Computed values

crystal; case; method; remark; reaction energy (electronic) [eV]; thermodynamic driving force as ΔG of reaction at 200 °C, each gas at 1 bar [eV]; thermodynamic driving force as ΔG of reaction at 300 °C, each gas at 1 bar [eV]; thermodynamic driving force as ΔG of reaction at 400 °C, each gas at 1 bar [eV]
reaction 1/2 [IrCl3]2(g) + 1/2 SiH3CH3(g) → Ir(s) + 1/2 SiCl3CH3(g) + 3/2 HCl(g); -; optB88-vdW//rev-vdW-DF2; this method missed its lab check, putting depositions too far uphill; -3.04; -3.62; -3.74; -3.86
reaction Ru(acac)3(g) + 3/2 CH3OH(g) → Ru(s) + 6 C2H4(g) + 3 CO2(g) + 3/2 HCHO(g); acac: acetylacetonate; RPBE//rev-vdW-DF2; this method missed its lab check, putting depositions too far uphill; 2.26; -4.29; -5.51; -6.72
reaction Rh(CH2CHCHCH2)Cp(g) + 5/11 (CH3)3CNH2(g) → Rh(s) + 57/22 CH2CHCHCH2(g) + 5/11 HCN(g); -; r2SCAN+rVV10//rev-vdW-DF2; this method missed its lab check, putting depositions too far uphill; 2.03; 0.42; 0.11; -0.20
reaction MoHCp(CO)3(g) + 5/2 N2H4(g) → Mo(s) + 5 HCN(g) + 3 CO(g) + 11/2 H2(g); -; r2SCAN+rVV10//rev-vdW-DF2; this method missed its lab check, putting depositions too far uphill; 9.11; 0.76; -0.65; -2.07
reaction Ni(acac)2(g) + 4 SiH2Cl2(g) → NiSi2(s) + 2 CH3C(O)CHCCH2(g) + 2 SiCl2(g) + H2(g) + 4 HCl(g) + 2 H2O(g); acac: acetylacetonate; rev-vdW-DF2; this method missed its lab check, putting depositions too far uphill; 7.93; 3.19; 2.27; 1.36
MoCl₄(g) + 6 SiH₂Cl₂(g) → MoSi₂(s) + 4 SiCl₄(g) + 6 H₂(g); -; rev-vdW-DF2; this method missed its lab check, putting depositions too far uphill; -4.43; -5.27; -5.40; -5.54
reaction TiCl4(g) + 7/2 [AlI3]2(g) + 13/2 H2(g) → Al3Ti(s) + 4 AlClI2(g) + 13 HI(g); -; r2SCAN+rVV10//rev-vdW-DF2; this method missed its lab check, putting depositions too far uphill; 15.43; 10.33; 9.39; 8.47
reaction NbCp(CO)4(g) + 2 SiH4(g) → NbSi2(s) + 5/3 CH3CCH(g) + 4 CO(g) + 19/6 H2(g); -; rev-vdW-DF2; this method missed its lab check, putting depositions too far uphill; 4.11; -0.07; -0.88; -1.69